Calculated properties

According to RPBE, Ta substituting for Al at the Σ5 (210)[001] symmetric tilt grain boundary in L12 Al3Sc (one solute atom per 1.12 nm²) (remark: not checked against measurements) has an energy change on moving the solute from a substitutional site in bulk Al3Sc to the most stable segregation site of -0.65 eV.